Y3Sc3InN7 (R3m, No. 160) was studied in PET-OMat-S (machine-learned potential) (remark: without LO-TO splitting), where its highest-frequency Γ mode without LO–TO splitting equals 586 cm⁻¹.